First-principles data

With HSE06, we obtain for a bismuth–tellurium defect pair (Bi_Si–Te_Si) in c-silicon (net spin 0 μB at charge +1 and 1 μB at charge 0) (remark: it has rearranged away from the named sites; depends on the cell's size; from an extrapolated curve; such barriers missed their lab check, and real ones can be far lower) a classical electron trapping barrier from configuration-coordinate potential energy curves, defect charge +1 before capture of 0.03 eV.
Calculations on the etch step (*Ge)2SiCl2 + Cl(g) → (*Ge)SiCl3 + *Ge• (Cl• breaking the Si-Ge back bond, from the Si side; once the site has reacted with 1 Cl2) on Si0.5Ge0.5(100)-(2×1) surface, each dimer atom capped by one Cl (at a site where one Si atom starts bonded to Cl at 2.03, Cl at 2.09, Ge at 2.37, Ge at 2.43 Å, 1.22 nm² cell) with HSE06-D3(BJ)//r²SCAN+rVV10 (remark: this method missed its lab check on barriers; a higher saddle may lie on the way; includes the strain of a crowded layer; one random arrangement of the alloy; semilocal DFT tends to lower or remove radicals' barriers; the path was followed in a higher electronic state; the saddle covers only a later part of the step; the saddle may be that of another motion) yield an E(TS) − E(adsorbed state) of 0.02 eV.
With optB86b-vdW on r²SCAN geometries, we obtain for vacancy-mediated bismuth diffusion in copper dialuminide (CuAl2) (space group I4/mcm) (on Al's site, paired with a vacancy of Al) (remark: not checked against measurements; an upper bound; activation energies built on it missed their lab check) an Em along [001] of 1.06 eV, an in-plane (110) migration barrier, upper bound of 1.09 eV, an upper bound on the barrier to 3D long-range migration, Em of 1.22 eV and a highest saddle-point energy for solute jumps, relative to the most stable solute–vacancy pair of 0.79 eV.
Calculations on the formation of [WO2(C6H5O3)(OH)2]⁻ from [WO3(OH)]⁻ and C6H6O3 in water (ligand, in any protonation state: maltolate) with r²SCAN-D4/SMD//B3LYP-D4 with no outer waters (remark: not checked against measurements, and ωB97M-V/SMD's mean absolute error on binding constants is 9.3 log units) yield a log10 equilibrium constant (25 °C) of 4.1.
With PBEsol on r²SCAN geometries, we obtain for an extra W atom in porous organosilicate glass (SiCOH) with two methyl groups to three Si (charge 0, mean over cells) (remark: not checked against measurements; the glass is a bond-switching model; a saddle is unconfirmed; a lower path may be missing; charge or spin leaves the guest in some cells; an electronic state is unsure) a migration energy barrier to a distance of 10 Å, referenced to the lowest site of 4.73 eV.
Calculations on the splitting of surface-bound Nb(CH3)3Cl2 into adsorbed Nb(CH3)3Cl and one chlorine adatom on the silicon-terminated (10-12) face of NbSi2 precovered with 9.8 hydrogen atoms per square nanometer (1.53 nm² cell) with RPBE//rev-vdW-DF2 (remark: the layer rearranges into a higher form than its reference, and a lower one may exist; the saddle has no imaginary mode on a rigid slab; the surface itself rearranges; the reactant is unbound in this method, so this means little) yield a reaction barrier measured from the adsorbed reactant of 0.41 eV.
With PBEsol on HSE06 geometries, we obtain for antisite indium on the phosphorus sublattice (In_P) in cubic indium(III) phosphide (space group F-43m) (charge +3, spin 1/2, about Cs symmetry) (remark: this charge is never the stable one) a total spin population on the In atoms of 0.60 electrons and a total spin population on the P atoms of 0.41 electrons.
With a collision-limit estimate on CCSD(T)//PBE0-D3(BJ), we obtain for the gas-phase reaction Co(acac)(C4H6) → Co(acac) + butadiene (C4H6: butadiene, acac: acetylacetonato) (remark: not checked against measurements; a ground state's spin is unsure; a large T1 diagnostic; the program warned about an electronic state) a log10 of an upper bound on the high-pressure rate constant in s⁻¹ at 200 °C of -4.9, a log10 of an upper bound on the high-pressure rate constant in s⁻¹ at 300 °C of -0.7 and a log10 of an upper bound on the high-pressure rate constant in s⁻¹ at 400 °C of 2.3.
Calculations on tantalum monocarbide (TaC) (space group Fm-3m) (in tension along [110], other stresses relaxed) with r2SCAN yield a lowest phonon frequency at 7.5% tensile strain (small-supercell wavevectors, translational modes excluded, negative if imaginary) of 0.34 THz.
Calculations on an O atom (bonded to C, and to Al of the surface) of intact adsorbed acetic acid on pristine am-Al2O3 surface (coverage 0.90 per nm²) with r²SCAN+rVV10 (remark: one small patch, and a learned potential made the glass; at best metastable, as a reacted form is lower) yield a d_O-C of 1.26 Å, a bond length between adsorbate O and surface Al of 1.89 Å and a vertical offset Δz from the highest non-H atom of the pre-adsorption surface of 0.2 Å.
With r2SCAN, we obtain for an O atom (bonded to 3 Ga at 1.85 to 2.02 Å) in a-Ga2O3 (defect-free, quenched sample 5) (remark: such values missed their lab check; a learned potential made the glass) a ¹⁷O NMR quadrupolar coupling parameter C_Q of 6.05 MHz and a quadrupolar asymmetry parameter ηQ of 0.27.
With HSE06, we obtain for a lanthanum–vacancy defect pair (La_Hf–Vac_O) in hafnium dioxide (HfO2) (space group Pca21) (charge 0, spin 1/2, on the O site with 3 Hf at a mean 2.10 Å, about C1 symmetry, nucleus: O with 4 Hf at 2.12 to 2.24 Å, 2.17 Å from the atom with the most spin) (remark: the electron may be partly the host's own) a ¹⁷O HFC principal value Aii (lowest in magnitude) of -8.86 MHz, a principal component of A(¹⁷O) with the second-largest magnitude of -8.99 MHz, a ¹⁷O A-tensor eigenvalue of largest magnitude of -12.4 MHz and a core-polarization contribution to the ¹⁷O isotropic hyperfine coupling constant of 0.64 MHz.
Calculations on the bond scission step CoH(PF3)4* → Co(PF3)4* + H* on the Co/Si-terminated (100) facet of CoSi decorated with Co adatoms at 20.5 nm⁻² (1.56 nm² cell) with rev-vdW-DF2 yield a Co–H distance in the transition state, breaking bond of 1.81 Å, an absolute value of the transition-state imaginary frequency, frozen slab of 85 cm^-1, a net QTAIM charge on the adsorbate in the transition state of -0.50 e and a ZPE correction to the forward barrier of -0.04 eV.
Calculations on a boron–copper defect pair (B_Si–Cu_i) in alpha-quartz silicon dioxide (net spin 0 μB at charge 0 and 1 μB at charge -1) with HISS (remark: one charge is never the lowest (negative U); this method missed its lab check) yield a (0/1-) level relative to the valence band maximum of 8.12 eV and a (0/1-) level's depth below the conduction band minimum of 0.85 eV.
With PBEsol ΔSCF on r²SCAN+rVV10 geometries, we obtain for an I atom (bonded to Ti, and to 2 Mo of the surface; one of 2 alike) of intact adsorbed TiI4 on bare Mo(110) (coverage 0.89 per nm²) (remark: not checked against measurements; partly dissociated, with a bond stretched by over 18%; at best metastable, as a reacted form is lower) a core-level I 3d5/2 binding-energy shift (relative to I bonded to Ti in gaseous titanium tetraiodide, after adding the adsorbate-free surface's work function) of -1.19 eV.
With HSE06, we obtain for an O vacancy near an interface of the ZrO2/SiO2/Si(001) stack (0.8 Å into the amorphous SiO2 from interface 3, the second interface of SiO2 with ZrO2, at a site bonded to 1 Si + 2 Zr) (remark: one site in one model) a total spin magnetisation in charge state -1 of 1 μB, a shortest distance between neighbouring atoms across the vacancy, Si-Zr, charge state -1 of 2.78 Å and a Hirshfeld spin population of the most spin-polarized atom, Zr, charge state -1 of 0.59 μB.